Computed values

TiWV2Ge2 (P4mm, No. 99) | RPA@r²SCAN | E_f: -0.32 eV/atom
Li2ScGaTe4 (I-4, No. 82) | AM05 (remark: doubtful: it includes the strain energy of another functional's geometry) | E_f: -0.75 eV/atom
tetragonal LiInO2 | LDA (remark: doubtful: it includes the strain energy of another functional's geometry) | E_f: -2.00 eV/atom
AlGaSbBi (I212121) | r2SCAN | E_f: -0.12 eV/atom
KRuO3 (P21/m) | LDA (remark: doubtful: it includes the strain energy of another functional's geometry) | E_f: -1.50 eV/atom
Hf4ZrS9Te (P3m1) | HSE06+D3(BJ) | E_f: -1.78 eV/atom
In2GaBBi2Sb2 (Pmm2, No. 25) | AM05 (remark: doubtful: it includes the strain energy of another functional's geometry) | E_f: 0.24 eV/atom
LaSc2Br3At6 (Cm, No. 8) | PET-MAD-S 1.6+D3(BJ) (machine-learned potential) | E_f: -1.50 eV/atom